DFT results

tetragonal Sc2Pb (P4/nmm, #129) by DFT-r2SCAN → E_f -0.52 eV/atom
MgOsSi (P4/nmm) by DFT-r2SCAN → E_f -0.32 eV/atom